[harmonic transition-state theory on rev-vdW-DF2] the reaction Co(acac)2* → Co(CH3C(O)CHC(CH2)O)(acac)* + H* on Co/Si-terminated CoSi(100) precovered with 3.8 I per nm², 1.56 nm² cell, acac: acetylacetonate (remark: this method missed its lab check on clean surfaces' barriers; a pose with a barely broken bond is lower; an adsorbed state may be short-lived; the barrier may be too high, as the path starts above the reactants' lowest state; the search may have missed a lower arrangement of the layer; may be too fast, as any rise to the separated fragments isn't counted): log₁₀ of the forward rate constant kf (s⁻¹) at 200 °C = 0.1, log₁₀ of the forward rate constant kf (s⁻¹) at 300 °C = 2.2, log₁₀ of the forward rate constant kf (s⁻¹) at 400 °C = 3.6
[harmonic transition-state theory on optB88-vdW//rev-vdW-DF2] bond-breaking step HCOOH* → HCOO* + hydrogen adatom on molybdenum (321) with a preadsorbed N(CH₃)₂ density of 3.6 nm⁻², slab cell with a surface area of 1.11 nm² (remark: the same calculation in rev-vdW-DF2 missed its lab check on clean surfaces' barriers): log₁₀ of the forward rate constant kf (s⁻¹) at 200 °C = 8.7, log₁₀ of the forward rate constant kf (s⁻¹) at 300 °C = 9.5, log₁₀ of the forward rate constant kf (s⁻¹) at 400 °C = 10.1, log10 of the reverse rate coefficient in s⁻¹ per surface site at 300 °C, for unit coverages of the reacting species = -3.6
[harmonic transition-state theory on rev-vdW-DF2] the reaction SiI3OC(CH3)(CHC(CH3)(O))* → SiI2OC(CH3)(CHC(CH3)(O))* + I* on Co/Si-terminated CoSi2(110) (remark: this method missed its lab check on barriers; a lower, chelated state may have been missed; the saddle has no imaginary mode on a rigid slab): log₁₀ of the forward rate constant kf (s⁻¹) at 200 °C = 10.6, log₁₀ of the forward rate constant kf (s⁻¹) at 300 °C = 11.0, log₁₀ of the forward rate constant kf (s⁻¹) at 400 °C = 11.3
[harmonic transition-state theory on optB88-vdW//rev-vdW-DF2] the reaction PtF3* → PtF2* + F* on Pt(111) (remark: the same calculation in rev-vdW-DF2 missed its lab check on barriers): log₁₀ of the forward rate constant kf (s⁻¹) at 200 °C = 3.2, log₁₀ of the forward rate constant kf (s⁻¹) at 300 °C = 4.8, log₁₀ of the forward rate constant kf (s⁻¹) at 400 °C = 6.0, log10 of the reverse rate coefficient in s⁻¹ per surface site at 300 °C, for unit coverages of the reacting species = 7.3
[harmonic transition-state theory on optB88-vdW//rev-vdW-DF2] the reaction CH3CH2I* → CH3CHI* + H* on Rh(111) precovered with 5.0 I per nm², 1.01 nm² cell (remark: the same calculation in rev-vdW-DF2 missed its lab check on clean surfaces' barriers): log₁₀ of the forward rate constant kf (s⁻¹) at 200 °C = 2.0, log₁₀ of the forward rate constant kf (s⁻¹) at 300 °C = 3.8, log₁₀ of the forward rate constant kf (s⁻¹) at 400 °C = 5.1, log10 of the reverse rate coefficient in s⁻¹ per surface site at 300 °C, for unit coverages of the reacting species = 6.6, log₁₀ of the reaction probability per gas-surface collision at 300 °C, without blocking by the layer = -7.9
[harmonic transition-state theory on r2SCAN+rVV10//rev-vdW-DF2] reaction Hf(N(CH3)2)(NH3)(Cp)* → Hf(NH3)(Cp)* + N(CH3)2* on Hf/N-terminated HfN(100) (remark: the same calculation in rev-vdW-DF2 missed its lab check on barriers): log₁₀ of the forward rate constant kf (s⁻¹) at 200 °C = 1.1, log₁₀ of the forward rate constant kf (s⁻¹) at 300 °C = 3.4, log₁₀ of the forward rate constant kf (s⁻¹) at 400 °C = 5.0, log10 of the reverse rate coefficient in s⁻¹ per surface site at 300 °C, for unit coverages of the reacting species = 5.9
[harmonic transition-state theory on RPBE//rev-vdW-DF2] reaction Cu(C2H5)* + H* → Cu* + C2H6* on Al/Cu-terminated θ-CuAl2(101): common logarithm of the rate constant of the forward reaction in s⁻¹ per site, at 200 °C and unit coverages = 2.9, common logarithm of the rate constant of the forward reaction in s⁻¹ per site, at 300 °C and unit coverages = 4.8, common logarithm of the rate constant of the forward reaction in s⁻¹ per site, at 400 °C and unit coverages = 6.1, log10 of the reverse rate coefficient in s⁻¹ per surface site at 300 °C, for unit coverages of the reacting species = -2.6
[harmonic transition-state theory on rev-vdW-DF2] reaction Ir(Me-amd)(CO)2* → Ir(CO)2* + Me-amd* on Ir(111) precovered with 1.9 Me-amd per nm², 1.61 nm² cell, Me-amd: N,N'-dimethylacetamidinate (remark: this method missed its lab check on clean surfaces' barriers; DFT didn't follow the whole path; may be too fast, as any rise to the separated fragments isn't counted): log₁₀ of the forward rate constant kf (s⁻¹) at 200 °C = 10.5, log₁₀ of the forward rate constant kf (s⁻¹) at 300 °C = 11.2, log₁₀ of the forward rate constant kf (s⁻¹) at 400 °C = 11.6, log₁₀ of the reaction probability per gas-surface collision at 300 °C, without blocking by the layer = 0.0
[harmonic transition-state theory on RPBE//rev-vdW-DF2] reaction TiF₄* + H* → TiF₃* + HF* on Si-terminated C54-TiSi₂(111) precovered with 17.6 H per nm², slab cell with a surface area of 1.36 nm² (remark: the surface itself rearranges; the layer has a lower arrangement that the search missed; the barrier may be too high, as the path starts above the reactants' lowest state; the layer rearranges into a higher form than its reference, and a lower one may exist; the search may have missed a lower arrangement of the layer; may include a further rebuilding of the surface; a lower path, on which other bonds change too, may exist; the barrier may be too low, as DFT didn't follow the whole path; may be too fast, as any rise to the separated fragments isn't counted): common logarithm of the rate constant of the forward reaction in s⁻¹ per site, at 200 °C and unit coverages = -21.8, common logarithm of the rate constant of the forward reaction in s⁻¹ per site, at 300 °C and unit coverages = -16.0, common logarithm of the rate constant of the forward reaction in s⁻¹ per site, at 400 °C and unit coverages = -11.8
[harmonic transition-state theory on optB88-vdW//rev-vdW-DF2] the reaction CH3Cl* → CH3* + Cl* on Mo/Si-terminated tetragonal MoSi2(110) (remark: the same calculation in rev-vdW-DF2 missed its lab check on barriers): log₁₀ of the forward rate constant kf (s⁻¹) at 200 °C = 7.6, log₁₀ of the forward rate constant kf (s⁻¹) at 300 °C = 8.8, log₁₀ of the forward rate constant kf (s⁻¹) at 400 °C = 9.6, log10 of the reverse rate coefficient in s⁻¹ per surface site at 300 °C, for unit coverages of the reacting species = -1.2, common logarithm of the reaction probability per molecule striking the surface from the gas at 300 °C = -0.4
[harmonic transition-state theory on rev-vdW-DF2] surface reaction HF(a) → F(a) + H(a) over Si-terminated Mo₃Si(110) precovered by F at 17.7 per nm², slab cell with a surface area of 1.35 nm² (remark: this method missed its lab check on clean surfaces' barriers; the surface itself rearranges; the barrier may be too high, as the path starts above the reactants' lowest state; the layer rearranges into a higher form than its reference, and a lower one may exist): log₁₀ of the forward rate constant kf (s⁻¹) at 200 °C = -9.2, log₁₀ of the forward rate constant kf (s⁻¹) at 300 °C = -5.8, log₁₀ of the forward rate constant kf (s⁻¹) at 400 °C = -3.4
[harmonic transition-state theory on rev-vdW-DF2] reaction Ru(cymene)* + O* → Ru* + cyclo[C(CH(CH3)2)CHCHC(CH3)(O)CHCH]* on Ru(10-15), cymene: p-cymene (remark: this method missed its lab check on barriers; an adsorbate's ring lies on the surface, and has nearly left its metal; only an estimate, as no saddle converged): common logarithm of the rate constant of the forward reaction in s⁻¹ per site, at 200 °C and unit coverages = -19.2, common logarithm of the rate constant of the forward reaction in s⁻¹ per site, at 300 °C and unit coverages = -13.7, common logarithm of the rate constant of the forward reaction in s⁻¹ per site, at 400 °C and unit coverages = -9.8
[harmonic transition-state theory on optB88-vdW//rev-vdW-DF2] the reaction Al(CH3CH(CH2)CH3)3Br* + ZrBr3* → Al(CH3CH(CH2)CH3)2Br* + Zr(CH3CH(CH2)CH3)Br3* on Al-terminated D023-ZrAl3(110) (remark: the same calculation in rev-vdW-DF2 missed its lab check on barriers): common logarithm of the rate constant of the forward reaction in s⁻¹ per site, at 200 °C and unit coverages = 5.1, common logarithm of the rate constant of the forward reaction in s⁻¹ per site, at 300 °C and unit coverages = 6.4, common logarithm of the rate constant of the forward reaction in s⁻¹ per site, at 400 °C and unit coverages = 7.2, log10 of the reverse rate coefficient in s⁻¹ per surface site at 300 °C, for unit coverages of the reacting species = 0.8
[harmonic transition-state theory on r2SCAN+rVV10//rev-vdW-DF2] the reaction SiH3CH3* → CH3* + SiH3* on Si-terminated MnP-type RhSi(011) (axes b < a < c) precovered with 4.4 PF3 per nm², 1.58 nm² cell (remark: the same calculation in rev-vdW-DF2 missed its lab check on clean surfaces' barriers; only an estimate, as no saddle converged): log₁₀ of the forward rate constant kf (s⁻¹) at 200 °C = -11.4, log₁₀ of the forward rate constant kf (s⁻¹) at 300 °C = -7.3, log₁₀ of the forward rate constant kf (s⁻¹) at 400 °C = -4.5, log10 of the reverse rate coefficient in s⁻¹ per surface site at 300 °C, for unit coverages of the reacting species = -9.8, log₁₀ of the reaction probability per gas-surface collision at 300 °C, without blocking by the layer = -20.0
[harmonic transition-state theory on optB88-vdW//rev-vdW-DF2] reaction W(C6H6)* + O* → W(cyclo[CCHCHCHCHCH])* + OH* on W(110) (remark: the same calculation in rev-vdW-DF2 missed its lab check on barriers; an adsorbate's ring lies on the surface, and has nearly left its metal; the barrier may be far too high, as the path may not begin at the reactant's lowest pose): common logarithm of the rate constant of the forward reaction in s⁻¹ per site, at 200 °C and unit coverages = -6.1, common logarithm of the rate constant of the forward reaction in s⁻¹ per site, at 300 °C and unit coverages = -2.7, common logarithm of the rate constant of the forward reaction in s⁻¹ per site, at 400 °C and unit coverages = -0.2, log10 of the reverse rate coefficient in s⁻¹ per surface site at 300 °C, for unit coverages of the reacting species = 3.8
[harmonic transition-state theory on rev-vdW-DF2] cleavage of hydrogen from surface-bound CH₃CH₂CH, with CH₃CH₂C and H both staying adsorbed, on Mo₅Si₃(110) terminated by silicon (remark: this method missed its lab check on barriers): log₁₀ of the forward rate constant kf (s⁻¹) at 200 °C = 8.6, log₁₀ of the forward rate constant kf (s⁻¹) at 300 °C = 9.3, log₁₀ of the forward rate constant kf (s⁻¹) at 400 °C = 9.9, log10 of the reverse rate coefficient in s⁻¹ per surface site at 300 °C, for unit coverages of the reacting species = 5.0
[harmonic transition-state theory on RPBE//rev-vdW-DF2] the reaction Ni(CH2CHCH2)(Cp)* → Ni(CH2CHCH)(Cp)* + H* on Ni/Si-terminated NiSi(111) precovered with 1.9 (Cp) per nm², 1.54 nm² cell (remark: may be too fast, as any rise to the separated fragments isn't counted): log₁₀ of the forward rate constant kf (s⁻¹) at 200 °C = 4.5, log₁₀ of the forward rate constant kf (s⁻¹) at 300 °C = 6.0, log₁₀ of the forward rate constant kf (s⁻¹) at 400 °C = 7.1, log₁₀ of the reaction probability per gas-surface collision at 300 °C, without blocking by the layer = -11.4
[harmonic transition-state theory on optB88-vdW//rev-vdW-DF2] SiH₃N(CH₃)₂(a) → N(CH₃)₂(a) + SiH₃(a) on Si-terminated TaSi₂(101̄2) with 7.9 adsorbed CH₃ per nm², slab cell with a surface area of 1.53 nm² (remark: the same calculation in rev-vdW-DF2 missed its lab check on clean surfaces' barriers; the surface itself rearranges; an adsorbed state may be short-lived; it may split as it lands; the layer has a lower arrangement that the search missed; the saddle has no imaginary mode on a rigid slab; the layer rearranges into a higher form than its reference, and a lower one may exist; may be too fast, as any rise to the separated fragments isn't counted): log₁₀ of the forward rate constant kf (s⁻¹) at 200 °C = -7.0, log₁₀ of the forward rate constant kf (s⁻¹) at 300 °C = -4.1, log₁₀ of the forward rate constant kf (s⁻¹) at 400 °C = -2.1
[harmonic transition-state theory on rev-vdW-DF2] MoN(CO)₂(ad) → Mo(CO)₂(ad) + N(ad) on β-Mo₂N(001) (Mo/N-terminated) (remark: this method missed its lab check on barriers): log₁₀ of the forward rate constant kf (s⁻¹) at 200 °C = 5.4, log₁₀ of the forward rate constant kf (s⁻¹) at 300 °C = 6.8, log₁₀ of the forward rate constant kf (s⁻¹) at 400 °C = 7.8
[harmonic transition-state theory on rev-vdW-DF2] reaction SiCl* → Cl* + Si* on Ni-terminated δ-Ni2Si(100) (axes b < a < c) precovered with 15.3 Si per nm², slab cell with a surface area of 1.05 nm² (remark: this method missed its lab check on clean surfaces' barriers; the surface itself rearranges; the barrier may be too high, as the path starts above the reactants' lowest state): log₁₀ of the forward rate constant kf (s⁻¹) at 200 °C = 4.5, log₁₀ of the forward rate constant kf (s⁻¹) at 300 °C = 6.0, log₁₀ of the forward rate constant kf (s⁻¹) at 400 °C = 7.1
[harmonic transition-state theory on r2SCAN+rVV10//rev-vdW-DF2] Al(CH₃)₂Cl* → Al(CH₃)Cl* + CH₃* step on a mixed Al/Co-terminated CoAl(110) slab carrying 6.6 co-adsorbed Cl per nm², slab cell with a surface area of 0.91 nm² (remark: the same calculation in rev-vdW-DF2 missed its lab check on clean surfaces' barriers; the energy of spin polarization is rev-vdW-DF2's; an adsorbed state may be short-lived; the program warned about an electronic state; the layer rearranges into a higher form than its reference, and a lower one may exist; the slab's lower magnetic state isn't used; may be too fast, as any rise to the separated fragments isn't counted): log₁₀ of the forward rate constant kf (s⁻¹) at 200 °C = 8.4, log₁₀ of the forward rate constant kf (s⁻¹) at 300 °C = 9.0, log₁₀ of the forward rate constant kf (s⁻¹) at 400 °C = 9.5
[harmonic transition-state theory on optB88-vdW//rev-vdW-DF2] Cl transfer to the surface (AlCl₃* → AlCl₂* + Cl*) on the Al-terminated Al₃Ta(110) slab with a preadsorbed I layer of 5.7 atoms nm⁻², slab cell with a surface area of 1.4 nm² (remark: the same calculation in rev-vdW-DF2 missed its lab check on clean surfaces' barriers; may be too fast, as any rise to the separated fragments isn't counted): log₁₀ of the forward rate constant kf (s⁻¹) at 200 °C = 5.6, log₁₀ of the forward rate constant kf (s⁻¹) at 300 °C = 6.8, log₁₀ of the forward rate constant kf (s⁻¹) at 400 °C = 7.6
[harmonic transition-state theory on RPBE//rev-vdW-DF2] cleavage of hydrogen from surface-bound CH₃CH(CH₃)NCCH₃, with CH₃C(CH₃)NCCH₃ and H both staying adsorbed, on Ni₂Al₃(101̄1) terminated by aluminum: log₁₀ of the forward rate constant kf (s⁻¹) at 200 °C = 2.6, log₁₀ of the forward rate constant kf (s⁻¹) at 300 °C = 4.5, log₁₀ of the forward rate constant kf (s⁻¹) at 400 °C = 5.8, log10 of the reverse rate coefficient in s⁻¹ per surface site at 300 °C, for unit coverages of the reacting species = 4.5
[harmonic transition-state theory on RPBE//rev-vdW-DF2] C₂H₅* dissociating to CH₃CH* + H* on Al/Cu-terminated η2-CuAl(001) (b < c < a): log₁₀ of the forward rate constant kf (s⁻¹) at 200 °C = -5.0, log₁₀ of the forward rate constant kf (s⁻¹) at 300 °C = -1.9, log₁₀ of the forward rate constant kf (s⁻¹) at 400 °C = 0.2, log10 of the reverse rate coefficient in s⁻¹ per surface site at 300 °C, for unit coverages of the reacting species = 3.2
[harmonic transition-state theory on optB88-vdW//rev-vdW-DF2] CH₃C(CH₃)NCHCH(ads) → CH₃CCH₃(ads) + CHCHN(ads) on NiAl(100) with Al termination (remark: the same calculation in rev-vdW-DF2 missed its lab check on barriers): log₁₀ of the forward rate constant kf (s⁻¹) at 200 °C = 6.1, log₁₀ of the forward rate constant kf (s⁻¹) at 300 °C = 7.3, log₁₀ of the forward rate constant kf (s⁻¹) at 400 °C = 8.2, log10 of the reverse rate coefficient in s⁻¹ per surface site at 300 °C, for unit coverages of the reacting species = -0.4
[harmonic transition-state theory on r2SCAN+rVV10//rev-vdW-DF2] ligand dissociation Ru(CH₃NC(CH₃)NCH₂)* → Ru* + CH₃NC(CH₃)NCH₂* on the mixed Al/Ru-terminated (110) face of RuAl (remark: the same calculation in rev-vdW-DF2 missed its lab check on barriers; the saddle has no imaginary mode on a rigid slab; the slab's lower magnetic state isn't used): log₁₀ of the forward rate constant kf (s⁻¹) at 200 °C = 2.6, log₁₀ of the forward rate constant kf (s⁻¹) at 300 °C = 4.3, log₁₀ of the forward rate constant kf (s⁻¹) at 400 °C = 5.4, log10 of the reverse rate coefficient in s⁻¹ per surface site at 300 °C, for unit coverages of the reacting species = 5.0
[harmonic transition-state theory on r2SCAN+rVV10//rev-vdW-DF2] AlH(CH₃)₂* dissociation to Al(CH₃)₂* and H* on the Al/Sc-terminated Al₃Sc(111) surface at a preadsorbed Br coverage of 8.6 nm⁻², slab cell with a surface area of 1.16 nm² (remark: the same calculation in rev-vdW-DF2 missed its lab check on clean surfaces' barriers; the saddle has no imaginary mode on a rigid slab): log₁₀ of the forward rate constant kf (s⁻¹) at 200 °C = 12.6, log₁₀ of the forward rate constant kf (s⁻¹) at 300 °C = 12.6, log₁₀ of the forward rate constant kf (s⁻¹) at 400 °C = 12.6